Calculated properties

| crystal | case | functional | remark | result |
|---|---|---|---|---|
| reaction 12 CoSi2(s) + Co(Me-amd)2(g) → Si3N4(s) + 13 CoSi(s) + 8 SiC(s) + 9 H2(g) | Me-amd: N,N'-dimethylacetamidinate | optB88-vdW//rev-vdW-DF2 | this method missed its lab check, putting depositions too far uphill | free energy of reaction, ΔGr, at 200 °C and a partial pressure of 1 bar for each gas -16.46 eV; free energy of reaction, ΔGr, at 300 °C and a partial pressure of 1 bar for each gas -17.11 eV; free energy of reaction, ΔGr, at 400 °C and a partial pressure of 1 bar for each gas -17.75 eV |
| overall reaction Ru(PF3)5(g) + 15 CH3CH(CH3)OH(g) → Ru(s) + 15 CH3C(CH3)O(g) + 5 PH3(g) + 15 HF(g) | - | rev-vdW-DF2 | this method missed its lab check, putting depositions too far uphill | free energy of reaction, ΔGr, at 300 °C and a partial pressure of 1 bar for each gas -0.39 eV |